DFT results

Y6UO12 (R-3) by r²SCAN -> electronic contribution to the dielectric constant from r2SCAN 4.15
Mg3Hg2Se5 (I-4m2) by r²SCAN -> electronic contribution to the dielectric constant from r2SCAN 6.31
orthorhombic zinc beryllium oxide Zn₂BeO₃ (Cmc2₁) by r²SCAN -> electronic contribution to the dielectric constant from r2SCAN 3.71
AgGa5Se8 (P-42m) by r²SCAN -> electronic contribution to the dielectric constant from r2SCAN 7.02
triclinic US₂O₉ (P-1) by r²SCAN -> electronic contribution to the dielectric constant from r2SCAN 2.89
wurtzite cadmium sulfide by r²SCAN -> electronic contribution to the dielectric constant from r2SCAN 5.40 [experimental value: electronic permittivity 5.27 (298 K)]
orthorhombic palladium phosphide sulfide (Pbcn) by r²SCAN -> electronic contribution to the dielectric constant from r2SCAN 12.14
chalcopyrite silver gallium selenide by r²SCAN -> electronic contribution to the dielectric constant from r2SCAN 7.77 [experimental value: electronic permittivity 6.8 (298 K)]
BiScSe3 (P21/m) by r²SCAN -> electronic contribution to the dielectric constant from r2SCAN 10.15
double perovskite NbScCa₂O₆ by r²SCAN -> electronic contribution to the dielectric constant from r2SCAN 4.53
tetragonal sodium zinc indium telluride NaZn₂InTe₄ (I-42m) by r²SCAN -> electronic contribution to the dielectric constant from r2SCAN 7.08
tetragonal magnesium mercury cadmium selenide Mg₂HgCdSe₄ (I-42m) by r²SCAN -> electronic contribution to the dielectric constant from r2SCAN 5.85
ZnScGaO4 (R3m) by r²SCAN -> electronic contribution to the dielectric constant from r2SCAN 4.04
orthorhombic cesium potassium selenide CsKSe₃ (Cmc2₁) by r²SCAN -> electronic contribution to the dielectric constant from r2SCAN 4.93
ZnCN2 (I-42d) by r²SCAN -> electronic contribution to the dielectric constant from r2SCAN 3.50
LiNbO3-type zinc metastannate by r²SCAN -> electronic contribution to the dielectric constant from r2SCAN 4.32